Simulation summary

We ran HSE on the Cu_Ga defect in wurtzite GaN (charge 0, spin 1, about Cs symmetry, nucleus: Cu with 4 N at 1.96 to 1.99 Å, part of the defect and with the most spin) (remark: transition-metal guests' couplings missed their lab check; the orbital term is left out, and may be large) and found that its ⁶³Cu anisotropic hyperfine constant b (A∥ = a + 2b) is 44.2 MHz.
When the Cu_Si defect in 4H-SiC (4H polytype, charge -1, spin 1, on the hexagonal site of Si, about C3v symmetry, nucleus: Cu with 4 C at 2.00 to 2.03 Å, part of the defect and with the most spin) is calculated with r2SCAN on HSE06 geometries (remark: transition-metal guests' couplings missed their lab check; not fully relaxed; the orbital term is left out, and may be large), the ⁶³Cu anisotropic hyperfine constant b (A∥ = a + 2b) is -48.4 MHz.